Calculated properties

ZrBi2Sb (zirconium bismuth antimonide) [Cmc21] by MACE-MPA-0 (machine-learned potential) → lowest optical phonon at the zone centre (negative if imaginary) 43.82 cm⁻¹
AlGaSSe2 [P43] by GGA-PBEsol → mean electron effective mass 0.26 electron masses
MnFe2Si3 (manganese iron silicide) [Cmmm] by HSE06 hybrid DFT → density of states within about 0.2 eV of the Fermi level 0.311 states/eV per atom, spin polarisation near the Fermi level 3.42 %, largest spin moment on one atom 3.091 μB
B3 magnesium selenide by r2SCAN meta-GGA → volume 26.2 Å³ per atom
ZnSe2 (zinc diselenide) [Fm-3m] by HSE06 hybrid DFT → density of states within about 0.2 eV of the Fermi level 0.484 states/eV per atom, mean Fermi velocity 10.41 10⁵ m/s
InGaWO6 (indium gallium tungsten oxide) [P-31c], -1% uniaxial strain along [0001] by HSE06 hybrid DFT → calculated smallest direct gap 4.282 eV, energy relative to the unstrained cell 0.672 meV/atom, uniaxial stress, positive in tension -1.656 GPa
MnSi6 (manganese silicide) [Cmcm] by PET-OMat-S (machine-learned potential) → lowest optical phonon at the zone centre (negative if imaginary) -120.2 cm⁻¹
Zr2MnIn [P4/mmm] by PET-OMat-S (machine-learned potential) → formation energy -0.21 eV per atom
Ta5WCo4 [P4/mmm], on the lattice of Ta5WMo4 by MACE-MPA-0 (machine-learned potential) → shear modulus (Hill average) 29.25 GPa, Young's modulus (Hill average) 80.92 GPa, elastic constant C11 170.4 GPa, elastic constant C12 94.19 GPa, elastic constant C13 105.0 GPa, elastic constant C33 115.2 GPa
Ti-Ta-Ir compound Ti2TaIr [P42/mmc] by GGA-PBEsol → calculated band gap 0.00 eV
Pd6BiTe2 [I4mm] by HSE06 hybrid DFT → formation energy -0.48 eV per atom
Ag5SbO4Se [P4/nmm] by SevenNet-l3i5 (machine-learned potential) → volume 18.4 Å³ per atom
HfTiSe2Te2 [P3m1], at 1.5 GPa by r²SCAN+rVV10 → volume 25.4 Å³ per atom
Ge2SiN4 [I-42d], +2% uniaxial strain along [001], other dimensions held by HSE06 hybrid DFT → onset of strong absorption (10 per μm) 5.798 eV, reflectance at 589 nm 13.02 %, refractive index at 589 nm 2.129, extinction coefficient at 589 nm 0.000, refractive index at 193 nm 2.685, extinction coefficient at 193 nm 0.293
Zr4N3 [R3m], +1.6% biaxial strain in the (0001) plane by GGA-PBEsol → energy relative to the unstrained cell 8.119 meV/atom, mean in-plane stress, positive in tension 5.915 GPa
HfV [Pm-3m], spins up-up-down-down by PBEsol+SOC → net magnetic moment 0.00 μB per atom
C2H6Hg2O6Se2 [C2/c], at 6 GPa by RS-DDH → calculated smallest direct gap 3.944 eV
Pb4STe3 [R-3m], +3% biaxial strain in the (0001) plane by r2SCAN meta-GGA → hole mass (harmonic mean over directions) 0.149 m_e, energy relative to the unstrained cell 11.39 meV/atom, mean in-plane stress, positive in tension 1.824 GPa
C8H14O4 [P1], at 2 GPa by rVV10 → longest distance from C to its first shell of neighbours 1.535 Å, change in volume -9.976 %
WMo2VO8 (tungsten molybdenum vanadium oxide) [P2/m] by r2SCAN meta-GGA → formation energy -2.20 eV per atom
RbLiCuSe2 (rubidium lithium copper selenide) [I-4m2] by DFT-LDA → density of states within about 0.2 eV of the Fermi level 0.612 states/eV per atom
In2AlSb3 (indium aluminum antimonide) [I4/mmm], +1.5% uniaxial strain along [110] by OFR2 → density of states within about 0.2 eV of the Fermi level 0.607 states/eV per atom
C10H24N2NiO6 [C2], at 2 GPa by optB86b-vdW+U → net magnetic moment 0.05 μB per atom
Ru-Ni-Cu compound Ru3Ni2Cu [P4mm] by BEEF-vdW → formation energy 0.18 eV per atom
Ba-Bi compound BaBi2 [P21/m] by BLYP → calculated band gap 0.00 eV
HfLi4Zn [F-43m] by r2SCAN meta-GGA → density of states within about 0.2 eV of the Fermi level 0.326 states/eV per atom
Ag2ZrSSe2 [Cmc21] by HSE06 hybrid DFT → calculated smallest direct gap 1.639 eV
La2Ir3CuGa4 [P-4m2], -2% biaxial strain in the (110) plane by optPBE-vdW → density of states within about 0.2 eV of the Fermi level 0.721 states/eV per atom
K2FeRuO6 (potassium iron ruthenium oxide) [R3m], -1% uniaxial strain along [0001] by GGA-PBEsol → net magnetic moment 0.13 μB per atom
C13H16Ru [P212121], at 4 GPa by vdW-DF-cx (remark: doubtful) → hole mass (harmonic mean over directions) 8.961 m_e
Eu2Y4FeCu [Pmc21] by PBE+U → volume 28.9 Å³ per atom
Fe13Ge3 (iron germanide) [Pm-3m] by MS1 → density of states within about 0.4 eV of the Fermi level 0.804 states/eV per atom, spin polarisation near the Fermi level -20.93 %, largest spin moment on one atom 2.463 μB